DFT results

We ran ωB97M-V without VV10//ωB97X-D3(BJ) on gaseous Mo(CO)5(py) (name: pentacarbonyl(pyridine)molybdenum) (remark: not checked against measurements) and found that its rotationally averaged electronic polarisability in the static limit is 28.5 Å³. When gaseous MgCl(NEtMe) (name: chloro(ethylmethylamido)magnesium) is calculated with ωB97M-V without VV10//ωB97X-D3(BJ) (remark: not checked against measurements), the rotationally averaged electronic polarisability in the static limit is 12.6 Å³. We ran ωB97M-V without VV10//ωB97X-D3(BJ) on gaseous Co(CF3)(CO)4 (name: tetracarbonyl(trifluoromethyl)cobalt) (remark: not checked against measurements) and found that its rotationally averaged electronic polarisability in the static limit is 14.9 Å³. When gaseous TePh2 (name: diphenyltellurium) is calculated with ωB97M-V without VV10//ωB97X-D3(BJ) (remark: not checked against measurements), the rotationally averaged electronic polarisability in the static limit is 27.3 Å³. We ran ωB97M-V without VV10//ωB97X-D3(BJ) on gaseous LaH(OEt)2 (name: diethoxohydridolanthanum) (remark: not checked against measurements) and found that its rotationally averaged electronic polarisability in the static limit is 16.8 Å³.